With HSE, we obtain for interstitial P (P_i) in zinc-blende GaAs a dNN(P–Ga) at q = +1 of 2.21 Å, a dNN(P–Ga) at q = 0 of 2.27 Å and a dNN(P–Ga) at q = -1 of 2.22 Å.